{"compound": "tetragonal ordered In0.25Ga0.25Al0.5Sb", "space_group": "P-4m2", "method": "PBE", "lowest optical phonon at the zone centre (negative if imaginary) [cm⁻¹]": 41.28}
{"compound": "AlB3N2P2", "space_group": "Imm2", "method": "PBE+D3(BJ)", "lowest optical phonon at the zone centre (negative if imaginary) [cm⁻¹]": -38.21, "mean electronic relative permittivity": 7.534, "long-wavelength refractive index (mean over directions)": 2.745}
{"compound": "rhombohedral BiSbTe3", "space_group": "R3m", "system": "-1.5% biaxial strain in the (0001) plane", "method": "CHGNet 0.3.0+D3(BJ) (machine-learned potential)", "lowest optical phonon at the zone centre (negative if imaginary) [cm⁻¹]": 20.76}
{"compound": "rhombohedral Sb2SSeTe", "space_group": "R3m", "system": "-0.75% biaxial strain in the (0001) plane", "method": "PBE+D3(BJ)", "lowest optical phonon at the zone centre (negative if imaginary) [cm⁻¹]": 50.77}
{"compound": "monoclinic CuSO3", "space_group": "P21/m", "method": "MACE-MPA-0+D3(BJ) (machine-learned potential)", "lowest optical phonon at the zone centre (negative if imaginary) [cm⁻¹]": -399.3}
{"compound": "trigonal TaSi3C3Sn", "space_group": "P3m1", "method": "PET-OMAD-S (machine-learned potential)", "lowest optical phonon at the zone centre (negative if imaginary) [cm⁻¹]": -32.72}
{"compound": "defect chalcopyrite CdIn2Te4", "system": "on the lattice of CdGa2Te4", "method": "PBE", "lowest optical phonon at the zone centre (negative if imaginary) [cm⁻¹]": 44.30}
{"compound": "rhombohedral ordered Mg0.5Cd0.5CuO2", "space_group": "R3m", "method": "PET-OMat-S (machine-learned potential)", "lowest optical phonon at the zone centre (negative if imaginary) [cm⁻¹]": 43.76}
{"compound": "tetragonal Li2PdH4", "space_group": "I4/mmm", "method": "PBE", "lowest optical phonon at the zone centre (negative if imaginary) [cm⁻¹]": 202.2}
{"compound": "PbSi3C4", "space_group": "Cm", "method": "GFN1-xTB (tight binding)", "lowest optical phonon at the zone centre (negative if imaginary) [cm⁻¹]": 117.1}
{"compound": "2H-WSe2", "system": "+1% biaxial strain in the (0001) plane", "method": "PET-MAD-S 1.6+D3(BJ) (machine-learned potential)", "lowest optical phonon at the zone centre (negative if imaginary) [cm⁻¹]": 13.09}
{"compound": "aphthitalite (K1.5Na0.5SO4)", "system": "at 5 GPa", "experimental value": "K1.5Na0.5SO4 (glaserite, P-3m1) at ambient pressure: refractive index 1.491 (at 589 nm, in the basal plane, 298 K), size of the birefringence 0.006", "method": "PBEsol", "lowest optical phonon at the zone centre (negative if imaginary) [cm⁻¹]": 61.82, "mean electronic relative permittivity": 2.493, "long-wavelength refractive index (mean over directions)": 1.579, "birefringence (extraordinary less ordinary index)": 0.021}
{"compound": "tetragonal In3SbP2", "space_group": "I-4m2", "method": "r2SCAN", "lowest optical phonon at the zone centre (negative if imaginary) [cm⁻¹]": 45.58}
{"compound": "ZrSSe", "system": "sheet, +1% biaxial strain in its plane", "method": "PBEsol", "lowest optical phonon at the zone centre (negative if imaginary) [cm⁻¹]": 114.8}
{"compound": "cubic YHF", "space_group": "F-43m", "system": "at 8 GPa", "method": "r2SCAN", "lowest optical phonon at the zone centre (negative if imaginary) [cm⁻¹]": 345.6}
{"compound": "rhombohedral Al4HfZrC5", "space_group": "R3m", "method": "SevenNet-0 (machine-learned potential)", "lowest optical phonon at the zone centre (negative if imaginary) [cm⁻¹]": 89.35}
{"compound": "trigonal La2O3", "space_group": "P-3m1", "method": "LDA", "lowest optical phonon at the zone centre (negative if imaginary) [cm⁻¹]": 108.1}
{"compound": "trigonal TaSi4C5", "space_group": "P3m1", "method": "MACE-MPA-0 (machine-learned potential)", "lowest optical phonon at the zone centre (negative if imaginary) [cm⁻¹]": 83.33}
{"compound": "WMoS2Se2", "space_group": "P-6m2", "system": "+1% biaxial strain in the (0001) plane", "method": "PBE+D3(BJ)", "lowest optical phonon at the zone centre (negative if imaginary) [cm⁻¹]": 31.56}
{"compound": "Mg2AsCl", "space_group": "P3m1", "system": "-2.4% biaxial strain in the (0001) plane", "method": "PBE+D3(BJ)", "lowest optical phonon at the zone centre (negative if imaginary) [cm⁻¹]": 96.24}
{"compound": "MoSTe", "system": "2D sheet, +1.5% biaxial strain in its plane", "method": "Stillinger-Weber (force field)", "lowest optical phonon at the zone centre (negative if imaginary) [cm⁻¹]": 157.1}
{"compound": "rhombohedral BiInGa2O6", "space_group": "R3", "method": "MACE-MPA-0+D3(BJ) (machine-learned potential)", "lowest optical phonon at the zone centre (negative if imaginary) [cm⁻¹]": 115.2}
{"compound": "trigonal CdMnSe2", "space_group": "P3m1", "method": "PBEsol", "remark": "not the ground state", "lowest optical phonon at the zone centre (negative if imaginary) [cm⁻¹]": 37.69}
{"compound": "rhombohedral KHgBr3", "space_group": "R3c", "method": "PET-OMat-S (machine-learned potential)", "lowest optical phonon at the zone centre (negative if imaginary) [cm⁻¹]": -55.23}